Computed values

tetragonal Bi2Sr4Te (I-42d), (001) slab / r2SCAN+rVV10 (remark: may be polar) / surface energy 0.7 J/m²
hexagonal Na3As (P6_3/mmc), (10-10) slab / r2SCAN+rVV10 / surface energy 0.4 J/m²
rhombohedral N6H24Rb3Mg7Ru2F27 (R-3), (10-11) slab / r2SCAN (remark: perhaps lowered by a distortion) / surface energy 0.8 J/m²
hexagonal Hf2BN (P-6m2), (10-16) slab / r2SCAN / surface energy 2.3 J/m²
Cd3GeAs2S2 (P-4m2), (110) surface / r2SCAN / surface energy 0.5 J/m²
monoclinic OsRe16MoAs42 (Cm), (201) slab / r2SCAN+rVV10 / surface energy 1.3 J/m²
tetragonal AlPt8 (I4/mmm), (211) slab / r2SCAN / surface energy 1.9 J/m²
hexagonal AlRe3ZrSc (P6_3mc), (0001) slab / PBEsol / surface energy 2.4 J/m²
hexagonal SnNaN (P6_3mc), (20-21) slab / r2SCAN+rVV10 (remark: may be polar) / surface energy 1.0 J/m²
tetragonal Tc2SmSi2 (I4/mmm), (112) slab / r2SCAN / surface energy 1.8 J/m²
orthorhombic LiSbO3 (Pnna), (012) slab / r2SCAN+rVV10 / surface energy 1.5 J/m²
Sc5Th2Zr3C4N6 (Cm), (100) surface / r2SCAN / surface energy 0.6 J/m²
YNiGa3Ge (I4mm), (001) surface, no spin / r2SCAN / surface energy 1.0 J/m²
Fe3Al13 (R3c), (02-21) surface, no spin / r2SCAN / surface energy 1.5 J/m²
AlRhO3 (P63/mmc), (10-11) surface / r2SCAN / surface energy 2.5 J/m²
orthorhombic TiScO3 (Pnma), (121) slab / r2SCAN / surface energy 1.4 J/m²
cubic Ti3MnSr4O12 (Im-3m), (411) slab / r2SCAN+U / surface energy 1.3 J/m²
h-MgO (P6_3/mmc), (0001) slab / r2SCAN / surface energy 1.0 J/m²; vs experimental value: MgO (Fm-3m): mean surface energy 1 J/m² (298 K, in vacuum or inert gas)
ZrGe8Si3Se24 (C2), (001) surface / r2SCAN+rVV10 / surface energy 0.6 J/m²
orthorhombic AlBiO3 (Pmc2_1), (010) slab / r2SCAN / surface energy 0.8 J/m²
rhombohedral ordered LiTa0.75Nb0.25O3 (R3), (10-14) slab / r2SCAN / surface energy 1.0 J/m²
hexagonal Pd2RuCa6 (P-62m), (10-10) slab / r2SCAN / surface energy 0.6 J/m²
ScTi2Mo2Ru2 (R-3m), (10-14) surface / r2SCAN / surface energy 2.5 J/m²
beta-BiF3, (021) slab / r2SCAN / surface energy 0.5 J/m²